At the DFT-HSE06 level, the O–Ti complex (O_i–Ti_Hf) in monoclinic hafnium oxide (charge +1, spin 1/2, about C1 symmetry, nucleus: Hf with 8 O at 2.08 to 2.35 Å, 2.17 Å from the atom with the most spin) (remark: the isotropic part lacks core polarization) shows a ¹⁷⁷Hf A-tensor eigenvalue of smallest magnitude of -15.5 MHz, a ¹⁷⁷Hf HFC principal value Aii (second largest in magnitude) of -16.2 MHz and a largest-magnitude principal value of the ¹⁷⁷Hf hyperfine tensor of -17.1 MHz.
At the DFT-HSE06 level, the Hf–C complex (Hf_Si–C_Si) in beta-silicon nitride (charge -3, spin 1/2, about C1 symmetry, nucleus: Hf with 5 N at 2.03 to 2.32 Å, part of the defect, 3.17 Å from the atom with the most spin) (remark: the isotropic part lacks core polarization) shows a ¹⁷⁷Hf A-tensor eigenvalue of smallest magnitude of -7.24 MHz, a ¹⁷⁷Hf HFC principal value Aii (second largest in magnitude) of 9.76 MHz and a largest-magnitude principal value of the ¹⁷⁷Hf hyperfine tensor of -10.1 MHz.